LDA predicts that wurtzite ZnO doped with 25% Ca on the cation sites ((0001) epitaxial film, biaxial strain of -2%, alloy modelled by one Zn36Ca12O48 SQS, spatially uniform P reversal passing through hexagonal BN-like layers) (remark: the same calculation in r2SCAN+rVV10 missed its lab check; real films switch at far lower fields) has an intrinsic coercive field from the path's steepest slope (forward) of 53.7 MV/cm and an intrinsic coercive field from the path's steepest slope (backward) of 50.9 MV/cm.

PBEsol gives wurtzite AlN with B on 8.33% of the cation sites and Y on 8.33% of the cation sites (stress-free, one quasi-random Al40B4Y4N48 cell, uniform polarization reversal through the layered hexagonal structure) (remark: the same calculation in r2SCAN+rVV10 missed its lab check; real films switch at far lower fields) an intrinsic coercive field from the path's steepest slope (forward) of 26.0 MV/cm and an intrinsic coercive field from the path's steepest slope (backward) of 29.0 MV/cm.